First-principles data

Compound	Case	Method	Remark	Calculated mean energy of the minority-spin Pb s level in the gap (above the valence band edge) [eV]	Calculated bottom of the minority-spin Pb s level in the gap (above the valence band edge) [eV]	Calculated top of the minority-spin Pb s level in the gap (above the valence band edge) [eV]	Filling of the minority-spin Pb s level in the gap [%]	Share on Pb of the minority-spin Pb s level in the gap [%]
InGaZnO4 (R3m) with Pb on 6.25% of the In sites (7.7×10²⁰ cm⁻³)	crystal with Ga and Zn in separate layers, periodic array of neutral dopants, at the undoped r2SCAN lattice, no spin-orbit coupling	TASK on r2SCAN geometries	not checked against measurements	2.17	1.96	2.21	0.0	36